PBE predicts that HfZrN2 [P4/mmm] (remark: doubtful: it includes the strain energy of another functional's geometry) has a ΔEf of -1.79 eV/atom. LDA predicts that ZnCdIn4O8 [#216] (remark: doubtful: it includes the strain energy of another functional's geometry) has a ΔEf of -1.72 eV/atom. PBEsol predicts that rutile-type RuO2 has a ΔEf of -1.16 eV/atom. In the lab, it shows a formation enthalpy of -72.8 kcal/mol (298 K). MACE-MPA-0 (machine-learned potential) gives KNa2Nb3O9 [#156] a ΔEf of -2.58 eV/atom.